First-principles data

MgYAl(10$\bar{1}$0) surface (space group P$\bar{6}$2m, #189), film thickness 12.6 Å | HSE12s | theoretical electronic band gap 0.00 eV
ScHfCo$_2$(110) surface (space group P4/mmm, #123), film thickness 4.4 Å | r²SCAN | theoretical electronic band gap 0.00 eV
InAl$_2$P$_2$Sb(100) surface (space group I$\bar{4}$m2, #119), film thickness 6.2 Å | sX-LDA | theoretical electronic band gap 0.25 eV
H6InGaN2F6 (space group Cm) | PBEsol+D3(BJ) | theoretical electronic band gap 4.71 eV
Ag$_2$CuZn$_3$(010) surface (space group Cmmm, #65), film thickness 6.3 Å | HSE06 | theoretical electronic band gap 0.00 eV
o-TmMnO$_3$(001) surface, film thickness 5.2 Å | PBEsol | theoretical electronic band gap 0.00 eV
ordered CdSn$_{0.5}$Ge$_{0.5}$As$_2$ (space group C2, #5) | Hartree-Fock | theoretical electronic band gap 6.05 eV
Sc2Al3Ge2, (100) film, about 10 Å thick (on the ordered crystal's own axes), with Mg for the outermost Al | HSE06 | theoretical electronic band gap 0.00 eV
HfZr$_4$C$_4$ (space group I4/m, #87) | PBEsol | theoretical electronic band gap 0.00 eV
ZrIrAs(100) surface (space group Imm2, #44), film thickness 4.1 Å | r²SCAN+rVV10 | theoretical electronic band gap 0.00 eV
ordered In$_{0.25}$Al$_{0.75}$As$_{0.75}$Sb$_{0.25}$(010) surface (space group Cm, #8), film thickness 4.2 Å | LDA | theoretical electronic band gap 1.72 eV
NpOI (space group P4/nmm, #129) | HSE06+D3(BJ) (remark: doubtful) | theoretical electronic band gap 1.06 eV